First-principles data

According to HSE06 (relaxed in HSE06), the peroxide state of self-trapped holes (charge +2) in amorphous Ga-Zn oxide with cation ratio Ga:Zn = 1:1 (on atoms within a few Å of an O site at the top of the valence band, originally bonded to Zn at 1.91 Å, Zn at 1.99 Å, Zn at 2.02 Å, Zn at 2.05 Å, Fermi level at the conduction band minimum, against the perfect film) (remark: a learned potential made the glass; not checked against measurements, and a related check on crystals missed; one site in one model) has a formation energy (charge +2) of 4.88 eV. At the HISS level, a regular O atom near the interface of amorphous Al2O3 on ZnO(11-20) (1.3 Å into the amorphous Al2O3 from interface 2, total charge +1, reaction: O-H → H on another O, sought towards the channel's middle) (remark: one path at one site in one model; not checked against measurements) shows a reverse barrier of 0.56 eV. At the DFT (PBEsol) level, the band of the antisymmetric Ge-H stretch of GeH3 bonded to Ge (2 modes per cell) at the reacting site after the step GeH4(g) → GeH3* + H* (at the two atoms of one dimer (bare Ge and bare Ge)) on otherwise H-passivated Si(001)-(2×1) surface (cell covering 2.4 square nanometres) (remark: the product may have lower forms) shows a harmonic wavenumber (intensity-weighted mean) of 2087 cm-1. At the DFT (r2SCAN) level, phosphorus incorporated on the aluminum sublattice ($\mathrm{P_{Al}}$) in zincblende aluminum arsenide (No. 216) (net charge +2 e) shows a displacement of P from the lattice site of 0.00 Å. At the ωB97M-V//ωB97X-D3(BJ) level, loss of H⁺ from gas-phase CH$_2$SH⁺ leaving neutral H$_2$CS (parent molecule: sulfanylmethyl radical) (remark: not checked against measurements) shows a dissociation energy at 0 K of 7.82 eV. At the r²SCAN+rVV10 level, layered hexagonal phase of AlN with a lutetium cation fraction of 33.3%, constrained to stay flat (film constrained in plane to the (0001) net of the wurtzite phase, equibiaxial strain -3%, alloy modeled by one Al$_{32}$Lu$_{16}$N$_{48}$ SQS) shows a mean Bader charge of Al of 2.49 e, a mean Bader charge of Lu of 1.91 e and a mean Bader charge of N of -2.30 e. At the optB88-vdW//r²SCAN+rVV10 level, the reaction EtSH → SH* + C2H5* (EtSH = ethanethiol) on pristine TiN(100) (cell footprint 1.16 nm²) (remark: r2SCAN+rVV10 missed its lab check on barriers; a lower path may exist) shows an activation barrier (from the adsorbed state) of 0.96 eV and a transition-state energy (relative to the separated reactants) of 0.11 eV. At the r²SCAN+rVV10 + transition-state theory with a kT/h prefactor level, a regular Si-O bond near the interface of HfO2/SiO2 on Si0.75Ge0.25(001) strained to Si (0.5 Å into the amorphous SiO2 from interface 1, the upper (001) face of Si0.75Ge0.25 against SiO2, total charge 0, reaction: Si-O + H2 → Si-H + H-O) (remark: one path at one site in one model; may include a change elsewhere in the stack; not checked against measurements) shows a log10 of the zero-point-corrected reverse rate per second (at 125 °C) of 4.0 and a log10 of the zero-point-corrected reverse rate per second (at 400 °C) of 7.9. According to r²SCAN+rVV10, the reaction O(surface) + 2 HF(g) → 2 F(surface) + H2O(g) on rearranged form of amorphous Al2O3 with F, after replacing 5.4 O per nm² by 2 F each (1.11 nm² cell) (remark: not checked against measurements; a rebuilt layer, which a real surface needn't reach; one patch of a glass that a learned potential made) has a mean reaction energy (from zero up to this coverage) of -1.59 eV and a mean reaction energy (from 3.6 per nm² up to this coverage) of -1.53 eV. According to DFT (r2SCAN), an interstitial fluorine atom neighboring fluorine incorporated on the oxygen sublattice ($\mathrm{F_{i}}$–$\mathrm{F_{O}}$) in IGZO (InGaZnO$_4$) (No. 10) (Ga and Zn ordered in rows, charge 0, on the O site with 2 Ga at 1.89 to 1.90 Å and 2 Zn at 1.99 to 2.34 Å, atom: F with 1 Ga at 1.90 Å, 2 Zn at 1.95 to 2.16 Å, 1 F at 2.24 Å and 2 O at 2.35 to 2.36 Å, part of the defect) has a Bader charge of F (ground state) of -0.78 e. At the hybrid DFT (HSE06) level, Cu1 Ge4 Hf2 (No. 63) (relaxed using the r2SCAN functional, c the shortest axis and b the longest) shows a mean Fermi velocity of 7.37 ×10⁵ m/s. According to transition-state theory on HSE06-D3(BJ)//r²SCAN+rVV10, the reaction O-H* + MoCl5 → O-MoCl4* + HCl at a full inhibitor layer of butyl(dimethylamino)dimethylsilane (bound by SiMe2(nBu)(NMe2) + H* → SiC6H15* + C2H7N; 2.1 per nm²) on amorphous SiO2 with 4.1 OH per nm² (1.45 nm² cell, gas at 10 Pa) (remark: not checked against measurements; from a constrained structure, not a true saddle; one patch of a glass that a learned potential made; the slab has a lower form; with estimated vibrations) has a Arrhenius activation energy of the reaction from the adsorbed state (400 °C) of 1.15 eV, a log10 of the rate constant of the reaction from the adsorbed state in s⁻¹ (400 °C) of 3.6, a log10 of the reverse rate constant in s⁻¹ (400 °C) of 11.2 and a log10 of the reaction probability per collision (400 °C) of -7.9. At the rev-vdW-DF2//r²SCAN+rVV10 level, the etch step HBr(g) → Br (on 2 Zr) + H (on 1 O) (HBr splitting its H-Br bond, starting over Zr and O) on bare monoclinic ZrO2(001) (1.07 nm² cell) (remark: not checked against measurements; other bonds change too; the surface is metastable, as it has a lower form) shows an energy of the same dissociation (from the separated reactants to its lowest product found, which may be bonded otherwise than in the equation) of -2.47 eV. According to TASK on r²SCAN+rVV10 geometries, a shorted capacitor of wurtzite Al0.67Sc0.33N (0001) between Ti(0001) electrodes (8 cation planes thick, ordered alloy with zigzag chains of the rarer cation, hcp Ti strained to fit the film, single domain) (remark: not checked against measurements; an electrode reconstructed; an interface reacted) has an out-of-plane electric field in the film (negative if it opposes the polarization) of 1.7 MV/cm. At the rev-vdW-DF2 level, Ta(N(CH3)2)4(NH) adsorbed on N-terminated ε-TaN(10-11) (remark: this method missed its lab check; some starts fell apart, so it may be short-lived) shows a formation energy (against Ta(s), CH4(g), NH3(g) and H2(g)) of 2.13 eV. According to DD-r²SCAN, Rh on Zn's site in wurtzite ZnO (P63mc) (net spin 1 μB at charge +2 and 2 μB at charge +1) (remark: such values missed their lab check) has a relaxation energy (charge +2, from the geometry of charge +1) of 0.95 eV, a Huang Rhys factor (charge +2, from the geometry of charge +1) of 25, an effective phonon energy (charge +2, along the +2/+1 configuration coordinate) of 34 meV, a relaxation energy (charge +1, from the geometry of charge +2) of 1.10 eV, a Huang Rhys factor (charge +1, from the geometry of charge +2) of 29 and an effective phonon energy (charge +1, along the +2/+1 configuration coordinate) of 34 meV.